Calculated properties

Task: estimate the LAK on r2SCAN geometries result for an In atom (bonded to 5 O; 2.92 Å from the defect) at an O vacancy (charge +2; the missing O was bonded to 2 In and 1 Ga; nearest metals In at 2.6 Å, In at 2.6 Å, Zn at 2.8 Å, In at 2.9 Å and Ga at 3.1 Å) in a-InGaZnO₄ (cooling rate 270 K/ps) (remark: such values missed their lab check, which had only other elements; a learned potential made the glass).
Answer: quadrupole coupling C_Q of ¹¹⁵In 453 MHz

Q: What does HSE06 (relaxed in HSE06) give for Cl_i defect in amorphous In-Ga-Zn oxide, cation ratio In:Ga:Zn = 1:3:2 (at a site where it rests at charge -1 as a chloride ion, with Cl bonded to Zn at 2.37 Å, Ga at 2.60 Å, In at 2.89 Å, Fermi level at the conduction band minimum, against ½Cl2) (remark: a learned potential made the glass; not checked against measurements; one site in one model)?
A: The formation energy (charge -1) is -1.41 eV.

Q: What does r2SCAN + T-matrix and Boltzmann transport give for the point defect B_Ga in AsGa (uncharged defects at 1E20/cm3, 300 K, relaxation-time approx.) (remark: this method missed its lab check)?
A: The phonon frequency (below which 50% of the heat is carried) is 1.5 THz and the phonon mean free path (below which 50% of the heat is carried) is 260 nm.

Q: What does rev-vdW-DF2//r2SCAN+rVV10 give for SiH(NMe2)3 adsorbed on bare AlN(10-10) (coverage 1.08 per nm², reacted: split into SiC4H13N2 (on Al and N) and C2H6N (on Al), 1 Si-N bond opened) (remark: not checked against measurements; other products may be lower)?
A: The reactive adsorption energy from the gas (negative if exothermic) is -3.75 eV.

Task: estimate the r2SCAN+rVV10 result for the etch step (*Si)2(*SiF)SiF + F2(g) → (*Si)2SiF2 + *SiF2 (F2 breaking the Si-Si dimer bond) on F-terminated Si(100)-(2×1), one F per dimer atom (cell area 1.18 nm²) (remark: not checked against measurements).
Answer: reaction energy (from the separated reactants to the product) -8.54 eV

Task: estimate the LDA result for an anatase TiO₂ supercell of 16 formula units containing 4 Ta substituted for Ti and 1 Ti vacancy (lowest in energy of the arrangements tried, cell shape and volume relaxed, space group C2) (remark: not checked against measurements).
Answer: calculated band gap 2.02 eV

Task: estimate the scalar-relativistic r2SCAN result for the isolated neutral Zr–Lu diatomic system (lowest-energy electronic state found).
Answer: highest occupied orbital energy (0.8 Å apart) -4.44 eV, highest occupied orbital energy (0.9 Å apart) -4.82 eV, highest occupied orbital energy (1 Å apart) -4.06 eV, highest occupied orbital energy (1.1 Å apart) -3.89 eV, highest occupied orbital energy (1.2 Å apart) -3.86 eV and highest occupied orbital energy (1.3 Å apart) -3.17 eV

Q: What does r2SCAN+rVV10 give for a 2-atom Pt cluster on a free monolayer of MoS2, with one top S in 16 missing (lowest form found, unreacted with the surface) (remark: this method missed its lab check; a much lower form may have been missed; the flat form isn't level)?
A: The energy per atom relative to the bulk metal is 1.48 eV and the binding energy per atom against free atoms (positive if bound) is 4.63 eV.

Task: estimate the harmonic transition-state theory on optB88-vdW//rev-vdW-DF2 result for the reaction MoO(acac)2* → MoO(acac)* + acac* on Mo(321) (acac: acetylacetonate) (remark: the same calculation in rev-vdW-DF2 missed its lab check on barriers).
Answer: log10 of the forward rate constant in s⁻¹ (200 °C) 5.5, log10 of the forward rate constant in s⁻¹ (300 °C) 6.8, log10 of the forward rate constant in s⁻¹ (400 °C) 7.7 and log10 of the backward rate constant in s⁻¹ (300 °C, per site at unit coverages) -5.8

Q: What does HSE06-D3(BJ)//r2SCAN+rVV10 with a ωB97M-V cluster correction give for the reaction Cl* + H* → HCl(g) (recombinative desorption) at neighbouring atoms of two dimers in one row (Si-Cl and Sn-H) on H/Si(001)-(2×1), H-covered everywhere but the reaction site (surface supercell of 2.36 nm²) (remark: not checked against measurements)?
A: The reaction energy (to the separated products) is 2.73 eV, the reaction energy (to the adsorbed products, before desorption) is 2.32 eV and the desorption energy of the gaseous product is 0.41 eV.

Q: What does HSE06//r2SCAN+rVV10 give for Br/Ge(100), coverage 6.3 Br nm⁻², adsorbed on the clean p(2×2) buckled-dimer reconstruction (cell area 1.28 nm²) (remark: r2SCAN+rVV10 missed its lab check on level shifts)?
A: The shift of the vacuum level from the unmodified surface (against the potential deep in the slab) is 1.17 eV.

Task: estimate the LDA result for rutile TiO2 ((001) film at 0% biaxial strain, space group P42/mnm, the ideal rutile cell's axes a ≤ b) (remark: the same calculation in PBEsol on the r2SCAN+rVV10 structure missed its lab check).
Answer: optical permittivity along a 7.44, optical permittivity along b 7.44 and optical permittivity along c 8.87

Q: What does harmonic transition-state theory on RPBE//rev-vdW-DF2 give for loss of one Br atom from adsorbed SiBr₃I to the surface, forming SiBr₂I* and Br*, on Si-terminated MoSi₂(112) in the tetragonal phase (remark: an adsorbate has partly split; the reactant is unbound in this method, so this means little)?
A: The log10 of the forward rate constant in s⁻¹ (200 °C) is 12.5, the log10 of the forward rate constant in s⁻¹ (300 °C) is 12.4 and the log10 of the forward rate constant in s⁻¹ (400 °C) is 12.4.

Q: What does scalar-relativistic r2SCAN give for an isolated pair of neutral Al and V atoms (lowest electronic state found, relative to the separate atoms) (remark: not checked against measurements; r2SCAN's free V atom has a configuration that isn't the lowest in CCSD(T))?
A: The interaction energy (1.4 Å apart) is 11.60 eV, the interaction energy (1.5 Å apart) is 7.642 eV, the interaction energy (1.6 Å apart) is 5.001 eV, the interaction energy (1.8 Å apart) is 1.417 eV, the interaction energy (2 Å apart) is -0.516 eV and the interaction energy (2.2 Å apart) is -1.419 eV.

Q: What does a collision-limit estimate on ωB97M-V//PBE0-D3(BJ) give for the gas-phase reaction WCl4 → WCl3 + Cl (remark: not checked against measurements)?
A: The log10 of an upper bound on the high-pressure rate constant in s⁻¹ (200 °C) is -23.1, the log10 of an upper bound on the high-pressure rate constant in s⁻¹ (300 °C) is -16.1 and the log10 of an upper bound on the high-pressure rate constant in s⁻¹ (400 °C) is -11.1.

Task: estimate the ωB97M-V/C-PCM//B3LYP-D4 result for the aqueous cleavage of the Si-O bond of SiF3-OAs(OH)2 (a cluster model of arsenic-doped oxide) by acid hydrolysis with H3O⁺ (3 further explicit waters, etchant at 1 mol/L, associative path) (remark: this method missed its lab check; probably too high, as the hydronium must stay beside the bond).
Answer: Gibbs energy of the fourth transition state relative to the separated reactants (Si-O breaks, 25 °C) 72.7 kJ/mol and Gibbs energy of the product complex relative to the separated reactants (25 °C) 46.5 kJ/mol

Task: estimate the ωB97M-V//ωB97X-D3(BJ) result for gaseous SiPhF2 (name: difluoro(phenyl)silicon).
Answer: Si 3p share of the orbital emptied by vertical ionization 39 %, Si 3s share of the orbital emptied by vertical ionization 22 %, C 2p share of the orbital emptied by vertical ionization 19 %, F 2p share of the orbital emptied by vertical ionization 11 %, share of the orbital emptied by vertical ionization that lies outside the free atoms' occupied shells 5 % and root-mean-square radius of the orbital emptied by vertical ionization 1.9 Å

Q: What does optB88-vdW//r2SCAN+rVV10 give for the reaction [C2H3O2]* + Hf(NMe2)4 → NMe2* + [C2H3O2]Hf(NMe2)3 (Hf(NMe2)4 = tetrakis(dimethylamido)hafnium) at a full inhibitor layer of acetic acid (bound by AcOH + NH2* → C2H3O2* + NH3; 4.3 per nm²), less one molecule per cell, on a-Si₃N₄ with 4.3 NH₂/nm² and 4.3 NH/nm² (supercell area of 1.16 nm²) (remark: not checked against measurements; from a constrained structure, not a true saddle; its edge-sharing tetrahedra may be unusually reactive; one patch of a glass that a learned potential made; the slab has a lower form)?
A: The transition-state energy (relative to the separated reactants) is 0.10 eV and the activation barrier (from the adsorbed state) is 1.39 eV.

Q: What does ωB97M-V//ωB97X-D3(BJ) give for gaseous InMe(hfac)⁻ (singlet, anion of: (hexafluoroacetylacetonato)(methyl)indium)?
A: The electronic energy of the triplet relative to the singlet is 0.60 eV.

Task: estimate the RPBE + harmonic transition-state theory on rescaled rev-vdW-DF2 geometries and vibrations result for outward diffusion of H at the Al/Ir-terminated IrAl(110) surface (2.0 H atoms/nm², from its most stable site 2.15 to 4.3 Å deep to that up to 2.15 Å deep, no tunneling) (remark: not checked against measurements).
Answer: log10 of the rate constant in s⁻¹ (200 °C) 9.7, log10 of the rate constant in s⁻¹ (300 °C) 10.3 and log10 of the rate constant in s⁻¹ (400 °C) 10.7

Q: What does transition-state theory on rev-vdW-DF2//r2SCAN+rVV10 give for the reaction Ru(PhEt)(Et-chd) → Ru(PhEt)* + Et-chd* (Ru(PhEt)(Et-chd) = (1-ethyl-1,4-cyclohexadiene)(ethylbenzene)ruthenium) at a full inhibitor layer of butanal (bound by butanal → C4H7O* + ½ H2; 5.6 per nm²) on bare TiN(100) surface (supercell area 1.78 nm², p_gas = 10 Pa) (remark: not checked against measurements; from a constrained structure, not a true saddle; its electronic state is in doubt; the final products' energy is unknown; with estimated vibrations)?
A: The log10 of the net rate per site in s⁻¹, ignoring competing reactions (150 °C) is -66.2, the log10 of the net rate per site in s⁻¹, ignoring competing reactions (250 °C) is -53.8 and the log10 of the net rate per site in s⁻¹, ignoring competing reactions (350 °C) is -45.4.

Q: What does BEEF-vdW on rev-vdW-DF2 geometries give for an ordered monolayer of the phosphonic acid C11H25O4P (R-PO(OH)2 → RPO3H* + H*, R = 11-hydroxyundecyl, H* on a surface anion) on bare (001) surface of the monoclinic polymorph of WO₃ (remark: not checked against measurements; a small difference, which magnifies errors; at one density or more, protons moved, so the layer isn't quite the equation's product)?
A: The reaction energy per added molecule (on going from 1.84 to 3.69 per nm², negative if favourable) is -1.8 eV.

Task: estimate the harmonic transition-state theory on r2SCAN+rVV10//rev-vdW-DF2 result for the reaction Co(acac)* → Co(CH3C(O)CHC(CH2)O)* + H* on Al/Co-terminated CoAl(110) (acac: acetylacetonate) (remark: the same calculation in rev-vdW-DF2 missed its lab check on barriers; the energy of spin polarization is rev-vdW-DF2's; the program warned about an electronic state; the slab's lower magnetic state isn't used).
Answer: log10 of the forward rate constant in s⁻¹ (200 °C) 5.6, log10 of the forward rate constant in s⁻¹ (300 °C) 7.0, log10 of the forward rate constant in s⁻¹ (400 °C) 8.0 and log10 of the backward rate constant in s⁻¹ (300 °C, per site at unit coverages) 2.5

Task: estimate the r2SCAN with spin–orbit coupling + a Boltzmann size-effect model result for MgAg2Cd (space group Fm-3m) (averaged over orientations, single crystal with fully diffuse surfaces) (remark: not checked against measurements; its bulk resistivity comes from a calculation that missed its lab check).
Answer: square-wire resistivity at 295 K (5 nm wide) 22.8 μΩ cm, square-wire resistivity at 295 K (10 nm wide) 13.6 μΩ cm, square-wire resistivity at 295 K (20 nm wide) 8.99 μΩ cm and square-wire resistivity at 295 K (50 nm wide) 6.18 μΩ cm